Computed values

1. body-centered cubic V: BEEF-vdW density of electronic states g(E) within roughly 0.4 eV on either side of the Fermi level 1.732 states/eV per atom
2. CsCO3 (R-3c): PBEsol+D3 (remark: doubtful: it includes the strain energy of another functional's geometry) E_f -1.48 eV per atom
3. CeTiGe (P4/nmm), (100) surface, 6.0 Å film: CHGNet 0.3.0 (machine-learned potential) γ_surf 1.06 J/m2
4. BaSr3Zr4O12 (Pm), niobium-on-zirconium substitution (Nb_Zr) (site 1 of 2), 1 in every 8 substituted: r²SCAN+D3(BJ)-ATM (remark: doubtful: it includes the strain energy of another functional's geometry) ΔE_sub 3.06 eV
5. Hf3Se (Cmcm), tin-on-hafnium substitution (Sn_Hf) (15-fold site), 1 in every 18 substituted: MACE-MPA-0 (machine-learned potential) ΔE_sub 0.33 eV
6. (0001) Fe2Ni7 surface (P-31m), 18.1 Å slab: HSE06 (remark: doubtful: it includes the strain energy of another functional's geometry) γ_surf 1.67 J/m2
7. VNbO4 (Pmma), Hf substituting for V, 1 in 4: mBEEF net spin magnetisation per cell 7 μB, maximum local spin moment 1.827 μB
8. Sr2PAt (R-3m): DD-PBE0 computed energy gap 2.55 eV
9. Ti8Ta4CoNi3 (I4/mmm): EAM (force field) (remark: doubtful: it relaxed to a cell whose proportions differ from the given one's by over 8%) K0 123 GPa
10. Rh2AgZn3 (Cmmm), neutral vacancy on the zinc sublattice (V_Zn) (14-fold site), relative to the pure elements, supercell of 24 atoms: r²SCAN E_form 2.32 eV
11. CrMo2Co5 (Cmmm): optB88-vdW magnetic moment per atom 0.15 μB/atom
12. AlSnO3 (P-31m), (11-20) surface, 5.0 Å film: HISS ionization potential 8.12 eV
13. VCrFeGa (F-43m), zinc-on-gallium substitution (Zn_Ga), 1 in every 8 substituted: TM (remark: doubtful) density of electronic states g(E) within roughly 0.4 eV on either side of the Fermi level 0.641 states/eV per atom, spin polarisation of the electronic states near the Fermi level -80.73 %, net spin magnetisation per cell 16.94 μB, maximum local spin moment 2.050 μB
14. V2ZnN (R-3m): PET-OMat-S (machine-learned potential) shear modulus (VRH average) 79.24 GPa, Young's modulus (Voigt–Reuss–Hill average) 200.1 GPa, elastic constant C11 269.1 GPa, elastic constant C12 59.12 GPa, elastic constant C13 94.92 GPa, elastic constant C33 227.4 GPa
15. ZrTi3Mo4Ge4 (Pm): PBEsol atomic volume 15.9 A^3/atom
16. Ca4La3YIr4Zn4 (C2): SevenNet-l3i5 (machine-learned potential) isotropic aggregate VS 1.656 km/s, elastic-constant Debye temperature TD 190.5 K
17. Hg7Se2Te5 (P1), Sb substituting for Hg (site 5 of 7), 1 in 14: r²SCAN a 4.673 Å, b 7.970 Å, c-axis lattice parameter 13.60 Å, mean dopant–neighbour distance over the 4 closest atoms 2.897 Å, relative change in volume per atom 1.972 %
18. (100) ScZrIn surface (I4mm), 8.2 Å slab: HSE06 computed energy gap 0.00 eV
19. TiNbMo2 (F-43m), neutral titanium antisite on the molybdenum site (Ti_Mo) (next to 4 Mo and 4 Ti), calculated in a cell of 32 atoms: HSE06 density of electronic states g(E) within roughly 0.4 eV on either side of the Fermi level 0.972 states/eV per atom
20. YZrAs (P4/nmm): HSE06 density of electronic states g(E) within roughly 0.2 eV on either side of the Fermi level 0.695 states/eV per atom
21. Ag2Cu4O7F (P1), middle impurity pair: HSE06 (remark: doubtful: it includes the strain energy of another functional's geometry) binding energy Eb of the defect pair (negative for attraction) -0.352 eV
22. InGaAl4Se6 (Cm): SevenNet-0+D3(BJ) (machine-learned potential) K0 21 GPa
23. SrPd2GaSi (P4/nmm): r²SCAN E_f -0.77 eV per atom
24. Mg2MnI6 (P-31m), sheet, 1 layer: HSE06 (remark: doubtful: it includes the strain energy of another functional's geometry) E_f -1.19 eV per atom